1. monoclinic Cu2SiSeS2 (Cc): r²SCAN lowest optical phonon frequency at Γ (imaginary shown as negative) 65.04 cm⁻¹
2. beta-Y2NCl3 (C2/m), +2.4% uniaxial strain along [010]: PET-OMAD-S (machine-learned potential) strain-induced change in total energy 3.296 meV atom⁻¹, applied uniaxial stress (σ > 0 for tension) 1.961 GPa
3. rhombohedral Cd7STe6 (R3m): PET-OMAD-S (machine-learned potential) lowest optical phonon frequency at Γ (imaginary shown as negative) 16.51 cm⁻¹
4. trigonal Na2PbMnP2O8 (P-3m1): HSE06 calculated band gap 5.09 eV
5. orthorhombic ordered Hf0.5Ti0.5O2 (P2_12_12_1): GGA-PBEsol density 6.826 g/cm^3, average distance from each atom to its closest neighbor 1.952 Å, a 5.329 Å, unit-cell edge length b 5.599 Å, c-axis lattice parameter 9.471 Å, average distance from the Hf site to its 6 nearest neighbors 2.068 Å; vs lab value: Hf0.5Ti0.5O2 (Pbcn): density = 7.21 g/cm³
6. monoclinic Co3PtSe4S4 (C2/m): MS-PBEl calculated band gap 0.00 eV
7. monoclinic KFeSe2 (C2/c), under biaxial strain of +0.75% in the (001) plane: HSE06 calculated band gap 2.01 eV
8. Ag3TlZrS4 (P-43m), -1% biaxial strain in the (001) plane: HSE06 calculated minimum vertical band gap 3.453 eV, harmonic mean of the directional hole effective masses 0.800 mₑ, strain-induced change in total energy 1.163 meV atom⁻¹, half-trace of the in-plane stress tensor (compression negative) -0.624 GPa
9. Zn3MnO4 (Pmmm): HSE06 net magnetization 0.00 μ_B/atom
10. Pb4Sn3Se7 (R3m): vdW-DF-C09 (remark: doubtful: the gap is so narrow that the bands may be crossed or inverted) calculated minimum vertical band gap 0.037 eV
11. tetragonal BaWO4, under biaxial strain of -2% in the (100) plane: HSE06 V/N 16.6 Å^3/atom
12. tetragonal Mg4PtCu3 (P4/mmm): r²SCAN bulk modulus 89 GPa
13. trigonal Zn3N2 (P-3m1): PET-OMAD-S (machine-learned potential) V/N 10.8 Å^3/atom
14. He (Fm-3m): HSE06+D3 calculated band gap 20.48 eV
15. Ti2WCo6Ni3 (R3m): SevenNet-l3i5 (machine-learned potential) (remark: without LO-TO splitting) highest Γ-point phonon frequency 290 cm⁻¹
16. CsGeO6Br (P312): MACE-MPA-0 (machine-learned potential) formation energy from the elements -0.79 eV/atom
17. rhombohedral Pb2ZnSnS4 (R-3m), constrained to the Pb2CdSnS4 lattice: GW (G0W0@r2SCAN) calculated band gap 0.63 eV
18. tetragonal Sr4PBiS (I4mm): PBEsol+D3(BJ) me* 0.07 mₑ
19. tetragonal Nb5CoZn4 (P4/mmm): r²SCAN (remark: doubtful) net magnetization 0.18 μ_B/atom
20. trigonal Ba2CdZnO2S2 (P3m1): LDA formation energy from the elements -1.98 eV/atom
21. cubic ScRu2 (Fd-3m): GGA-PBEsol formation energy from the elements -0.31 eV/atom
22. ScNi3B2 (P6/mmm): vdW-DF2 V/N 11.2 Å^3/atom
23. monoclinic C20H12N4S4 (C2/c), at p = 1 GPa: r²SCAN calculated minimum vertical band gap 1.318 eV
24. SrVF6 (R-3m), on the lattice of BaVF6: GAM highest spin magnetic moment among all atomic sites 1.056 μB
25. hexagonal NbMo3Co3 (P-6m2), under uniaxial strain of -2.25% in the [11-20] direction: HSEsol DOS within ~0.2 eV of EF 0.617 states/eV per atom
26. Sc3In2N5 (Immm), -1.5% biaxial strain in the (100) plane: GGA-PBEsol (remark: without LO-TO splitting) highest Γ-point phonon frequency 604 cm⁻¹
27. rhombohedral Nb2Co3Cu (R-3m): GGA-PBEsol bulk modulus 242 GPa
28. tetragonal Cu3FePdNi3 (P4mm): GGA-PBEsol net magnetization 0.48 μ_B/atom
29. trigonal Cd2Al2Te4Se (P-3m1): HSE06+D3(BJ) calculated minimum vertical band gap 1.064 eV
30. tetragonal LiAgPb2Te2F2 (P-4m2): GGA-PBEsol lowest optical phonon frequency at Γ (imaginary shown as negative) 36.35 cm⁻¹
31. cubic Ta7Ni (Pm-3): OFR2 V/N 17.2 Å^3/atom
32. cubic LiNbCoAl (F-43m), under uniaxial strain of -2.4% in the [110] direction: GGA-PBEsol median optical transition energy 2.163 eV, strain-induced change in total energy 6.179 meV atom⁻¹, applied uniaxial stress (σ > 0 for tension) -6.348 GPa